First-principles data

With DFT (r2SCAN), we obtain for tetragonal Ni₉Hf₂Ge (P4/mmm, tetragonal) an electrons per atom (filled shells, Hf 5d) of 3.3, a band centre from the Fermi level (filled shells, Hf 5d) of -3.42 eV, an electrons per atom (filled shells, Ni 3d) of 8.9, a band centre from the Fermi level (filled shells, Ni 3d) of -2.17 eV, an electrons per atom (filled shells, Ge 4s) of 1.5 and a band centre from the Fermi level (filled shells, Ge 4s) of -10.01 eV.

With DFT (r2SCAN), we obtain for cubic Ni₁₂Fe₁₇ (I4̄3m, cubic) an electrons per atom (filled shells, Fe 3d) of 6.7, a band centre from the Fermi level (filled shells, Fe 3d) of -3.03 eV, an electrons per atom (filled shells, Ni 3d) of 8.8 and a band centre from the Fermi level (filled shells, Ni 3d) of -2.68 eV.

With DFT (r2SCAN), we obtain for tetragonal CuNdOSe (P4/nmm, tetragonal) an electrons per atom (filled shells, Nd 5d) of 1.4, a band centre from the valence band top (filled shells, Nd 5d) of -4.15 eV, an electrons per atom (filled shells, Cu 3d) of 9.8, a band centre from the valence band top (filled shells, Cu 3d) of -2.08 eV, an electrons per atom (filled shells, O 2p) of 4.8 and a band centre from the valence band top (filled shells, O 2p) of -3.73 eV.

With DFT (r2SCAN), we obtain for Ta3Cu (Cmmm) an electrons per atom (filled shells, Ta 5d) of 4.1, a band centre from the Fermi level (filled shells, Ta 5d) of -1.94 eV, an electrons per atom (filled shells, Cu 3d) of 9.6 and a band centre from the Fermi level (filled shells, Cu 3d) of -3.51 eV.

Calculations on ZrCrNi4 (F-43m) with DFT (r2SCAN) yield an electrons per atom (filled shells, Zr 4d) of 3.2, a band centre from the Fermi level (filled shells, Zr 4d) of -2.68 eV, an electrons per atom (filled shells, Cr 3d) of 5.0, a band centre from the Fermi level (filled shells, Cr 3d) of -1.83 eV, an electrons per atom (filled shells, Ni 3d) of 8.8 and a band centre from the Fermi level (filled shells, Ni 3d) of -2.13 eV.

With DFT (r2SCAN), we obtain for orthorhombic In₅Ru₆Nb (Cmmm, orthorhombic) an electrons per atom (filled shells, Nb 4d) of 3.8, a band centre from the Fermi level (filled shells, Nb 4d) of -2.82 eV, an electrons per atom (filled shells, Ru 4d) of 7.5, a band centre from the Fermi level (filled shells, Ru 4d) of -1.78 eV, an electrons per atom (filled shells, In 5s) of 0.9 and a band centre from the Fermi level (filled shells, In 5s) of -6.46 eV.

Calculations on hexagonal GaInMo₄C₂ (P6̄m2, hexagonal) with DFT (r2SCAN) yield an electrons per atom (filled shells, Mo 4d) of 5.2, a band centre from the Fermi level (filled shells, Mo 4d) of -3.41 eV, an electrons per atom (filled shells, In 5s) of 1.0, a band centre from the Fermi level (filled shells, In 5s) of -6.39 eV, an electrons per atom (filled shells, In 5p) of 2.1 and a band centre from the Fermi level (filled shells, In 5p) of -3.87 eV.

With DFT (r2SCAN), we obtain for monoclinic Pt₃Pd₂Sb₂ (C2/m, monoclinic) an electrons per atom (filled shells, Pd 4d) of 9.4, a band centre from the Fermi level (filled shells, Pd 4d) of -2.89 eV, an electrons per atom (filled shells, Pt 5d) of 9.1, a band centre from the Fermi level (filled shells, Pt 5d) of -3.35 eV, an electrons per atom (filled shells, Sb 5s) of 1.6 and a band centre from the Fermi level (filled shells, Sb 5s) of -10.27 eV.

Calculations on orthorhombic Zn₂AgHf (Cmcm, orthorhombic) with DFT (r2SCAN) yield an electrons per atom (filled shells, Hf 5d) of 3.5, a band centre from the Fermi level (filled shells, Hf 5d) of -1.85 eV, an electrons per atom (filled shells, Ag 4d) of 9.7, a band centre from the Fermi level (filled shells, Ag 4d) of -5.43 eV, an electrons per atom (filled shells, Zn 3d) of 9.9 and a band centre from the Fermi level (filled shells, Zn 3d) of -7.37 eV.

Calculations on tetragonal NbTaCrO₆ (P4₂nm, tetragonal) with r2SCAN+U yield an electrons per atom (filled shells, O 2p) of 4.9 and a band centre from the valence band top (filled shells, O 2p) of -5.65 eV.

Calculations on trigonal Hg₂KCs₃Cl₈ (P3̄m1, trigonal) with r2SCAN+rVV10 yield an electrons per atom (filled shells, Cl 3p) of 5.7 and a band centre from the valence band top (filled shells, Cl 3p) of -1.03 eV.

Calculations on monoclinic CoO₂ (C2/m, monoclinic) with r2SCAN+U+rVV10 yield an electrons per atom (filled shells, Co 3d) of 6.9, a band centre from the valence band top (filled shells, Co 3d) of -3.56 eV, an electrons per atom (filled shells, O 2p) of 4.8 and a band centre from the valence band top (filled shells, O 2p) of -3.03 eV.

Calculations on Sc2Ir5ZnSi2 (P4/mbm) with DFT (r2SCAN) yield an electrons per atom (filled shells, Si 3p) of 2.8 and a band centre from the Fermi level (filled shells, Si 3p) of -5.25 eV.

Calculations on sorensenite (Na₄Be₂SnSi₆O₁₈·2H₂O) with DFT (r2SCAN) yield an electrons per atom (filled shells, Sn 5s) of 0.6, a band centre from the valence band top (filled shells, Sn 5s) of -6.98 eV, an electrons per atom (filled shells, Sn 5p) of 0.9, a band centre from the valence band top (filled shells, Sn 5p) of -4.38 eV, an electrons per atom (filled shells, H 1s) of 0.4 and a band centre from the valence band top (filled shells, H 1s) of -6.44 eV.

Calculations on orthorhombic BaTeSe (Imm2, orthorhombic) with r2SCAN+rVV10 yield an electrons per atom (filled shells, Ba 5p) of 6.0, a band centre from the Fermi level (filled shells, Ba 5p) of -13.48 eV, an electrons per atom (filled shells, Te 5s) of 1.9, a band centre from the Fermi level (filled shells, Te 5s) of -10.81 eV, an electrons per atom (filled shells, Te 5p) of 4.5 and a band centre from the Fermi level (filled shells, Te 5p) of -2.45 eV.

Calculations on Ti2FeCoSb2 (P-4m2) with DFT (r2SCAN) yield an electrons per atom (filled shells, Ti 3d) of 2.9, a band centre from the Fermi level (filled shells, Ti 3d) of -1.76 eV, an electrons per atom (filled shells, Fe 3d) of 6.9, a band centre from the Fermi level (filled shells, Fe 3d) of -2.15 eV, an electrons per atom (filled shells, Co 3d) of 8.1 and a band centre from the Fermi level (filled shells, Co 3d) of -1.66 eV.